Calculated properties

Task: estimate the GGA-PBE result for the (11-20) surface of NiZnSe2 [R-3m] (7.2 Å film).
Answer: ⟨d_NN⟩ 2.425 angstrom, distance between the top and bottom atomic planes of the slab 5.438 angstrom and smallest interatomic separation 2.349 angstrom

Q: What does GGA-PBEsol give for LaCN2Cl(010) surface [P21/m, monoclinic] (8.0 Å slab)?
A: The ⟨d_NN⟩ is 1.784 angstrom, the distance between the top and bottom atomic planes of the slab is 6.821 angstrom and the smallest interatomic separation is 1.211 angstrom.

Q: What does GGA-PBEsol give for PbCl2-type ThS2(001) surface [Pnma, orthorhombic] (8.6 Å slab)?
A: The ⟨d_NN⟩ is 2.759 angstrom, the distance between the top and bottom atomic planes of the slab is 8.558 angstrom and the smallest interatomic separation is 2.758 angstrom.

Q: What does rVV10 give for a two-dimensional structure of CoC2N2S2 [C2/m, monoclinic] (2L)?
A: The ⟨d_NN⟩ is 1.410 angstrom, the separation of the outermost nuclei along the surface normal is 8.761 angstrom and the average spacing between adjacent layers is 5.733 angstrom.

Q: What does GGA-PBE give for In2Ni(101) surface [I4/mcm, tetragonal] (4.2 Å slab)?
A: The ⟨d_NN⟩ is 2.640 angstrom, the distance between the top and bottom atomic planes of the slab is 2.445 angstrom and the smallest interatomic separation is 2.558 angstrom.

Task: estimate the rev-vdW-DF2 result for a two-dimensional structure of Ge2SSe [Pmc21, orthorhombic] (2L).
Answer: ⟨d_NN⟩ 2.478 angstrom, separation of the outermost nuclei along the surface normal 7.987 angstrom and average spacing between adjacent layers 5.364 angstrom

Q: What does GGA-PBE give for MnP-type PtSi(010) surface (3.6 Å slab)?
A: The ⟨d_NN⟩ is 2.457 angstrom, the distance between the top and bottom atomic planes of the slab is 2.677 angstrom and the smallest interatomic separation is 2.457 angstrom.

Task: estimate the GGA-PBEsol result for the (010) surface of Ge4S2SeTe [Cm] (7.9 Å film).
Answer: ⟨d_NN⟩ 2.510 angstrom, distance between the top and bottom atomic planes of the slab 6.403 angstrom and smallest interatomic separation 2.382 angstrom